Sr3CuAg2As3 (space group R32), at 4 GPa; TM; mean density of states in a window of roughly ±0.2 eV centred on EF 0.199 states/eV per atom